MgZrNb2O8 in #3, Lu_Zr defect, 1 in every 4 substituted
functional: PBEsol
total spin magnetic moment of the cell: 0.996 Bohr magnetons
maximum spin magnetic moment on a single atom: 0.076 Bohr magnetons

Zr5Se5O3 in #8
functional: PBEsol
V/N: 20.0 A^3/atom

VHfTaC3 in #156
functional: LDA
DOS near EF (about ±0.4 eV): 0.326 states/eV per atom

LaAuS2 in Pc, Se substituting for S (next to 2 Au), 1 in 16
functional: HSE06
calculated widest DOS gap near the Fermi level EF: 2.619 eV
calculated electronic gap between occupied and empty levels: 2.619 eV